Calculated properties

formula; space group; case; functional; remark; cleavage energy [J/m2]
monoclinic scandium oxyiodide (ScOI); C2/m; free-standing 2D crystal, 2L; HSE06+D3; -; 0.16
rhombohedral GeAs2Te4; R-3m; free-standing 2D crystal, 1 monolayer; LDA; -; 0.30
TiTe2; R-3m; sheet, 1 layer; r2SCAN+D3(BJ); -; 0.38
monoclinic Pt3SSe2Te3; Cm; free-standing 2D crystal, 2L; r2SCAN+rVV10; -; 0.59
trigonal zinc tetracyanidoborate (ZnB2C8N8); P-3m1; free-standing 2D crystal, 2L; PET-OMAD-S+D3(BJ) (machine-learned potential); -; 0.36
monoclinic InGa5Te4S2; Cm; free-standing 2D crystal, 2L; MACE-MPA-0+D3(BJ) (machine-learned potential); -; 0.26
rhombohedral ScSiSe3; R-3; free-standing 2D crystal, 1 monolayer; r2SCAN+D3(BJ); -; 0.31
trigonal CoSeS; P3m1; free-standing 2D crystal, 2L; rVV10; -; 0.74
rhombohedral Sc2CF2; R-3m; free-standing 2D crystal, 3L; SevenNet-l3i5+D3(BJ) (machine-learned potential); -; 0.69
beta-technetium(III) chloride; -; free-standing 2D crystal, 3L; rVV10; -; 0.33
monoclinic ZrSeTe; Cm; free-standing 2D crystal, 1 monolayer; rVV10; -; 0.39
triclinic HgHI; P1; free-standing 2D crystal, 2L; PET-OMat-S+D3(BJ) (machine-learned potential); -; 0.14
rhombohedral ZrSHCl; R3m; free-standing 2D crystal, 2L; PET-OMat-S+D3(BJ) (machine-learned potential); -; 0.39
trigonal SbSe2; P-3m1; free-standing 2D crystal, 3L; r2SCAN+D3(BJ); -; 0.37
orthorhombic CrAlSe3; Cmc21; free-standing 2D crystal, 2L; r2SCAN+rVV10; -; 0.30
rhombohedral TiSn2S6; R-3; free-standing 2D crystal, 1 monolayer; LDA; -; 0.20
trigonal Fe2Te; P-3m1; free-standing 2D crystal, 1 monolayer; rVV10; -; 0.56
orthorhombic AuInTe2; Pccm; free-standing 2D crystal, 2L; PET-OMat-S+D3(BJ) (machine-learned potential); -; 0.44
LiYI4; P2/m; sheet, 2 layers; rev-vdW-DF2; -; 0.19
Sb2SeTe2; P21/m; sheet, 2 layers; rVV10; -; 0.42
In7GaSe8; R3m; sheet, 1 layer; PET-MAD-S 1.6+D3(BJ) (machine-learned potential); -; 0.30
monoclinic Mo3S2Se4; Cm; free-standing 2D crystal, 2L; rVV10; -; 0.50
monoclinic MoTlOI4; C2; free-standing 2D crystal, 1 monolayer; rVV10; not the ground state; 0.35
trigonal SnB2O3F2; P31m; free-standing 2D crystal, 5L; r2SCAN+rVV10; -; 2.82